Within r²SCAN, Y2GeMoO8 (I-4) is found to have a stiffness matrix element C16 of -46.2 GPa.